Computed values

Task: estimate the r²SCAN+rVV10 result for Mo3ReS4Se4 [P3m1].
Answer: N(E) within ~0.4 eV of EF 0.180 states/eV per atom, DOS spin polarization near EF 46.02 % and maximum atom-resolved spin moment 0.746 μB

Task: estimate the PET-OMat-S (machine-learned potential) result for RuNi [Pm-3m].
Answer: cell volume per atom 12.3 Å³ per atom

Q: What does r²SCAN+rVV10 give for CsCNS [Pnma]?
A: The directionally averaged hole effective mass (harmonic mean) is 4.055 mₑ.

Q: What does rSCAN give for Pb2ZrTiO6 [P4/mmm]?
A: The directionally averaged hole effective mass (harmonic mean) is 0.465 mₑ.

Q: What does DFT-PBE give for K3As5O9 [P31m] (remark: doubtful)?
A: The directionally averaged hole effective mass (harmonic mean) is 2.156 mₑ.

Task: estimate the PBE+D3(BJ) result for Ba3Si2 [P43212].
Answer: ΔHf -0.36 eV atom⁻¹

Q: What does GW (G0W0 from LDA) give for rock-salt CsCl [Fm-3m]?
A: The theoretical smallest direct gap is 7.517 eV.
Measurements on CsCl (Pm-3m) find a band gap of 8.3 eV.

Q: What does DFT-PBE give for LiAgClBr [P4/mmm] (-1.2% equibiaxial strain in (100))?
A: The c-axis length is 5.539 Å, the theoretical density is 4.402 g/cc, the average nearest-neighbor distance is 2.770 Å, the minimum distance from Li to its nearest neighbors is 2.770 Å and the strain along the (100) plane normal is 1.386 %.